First-principles data

When Y₂Ru₂Zn intermetallic in Immm, no. 71 (+3.6% shear deformation between [010] and [100]) is calculated with PET-MAD-S 1.6 (machine-learned potential), the minimum optical phonon frequency ω_min at the Γ point (imaginary modes negative) is 85.79 cm-1.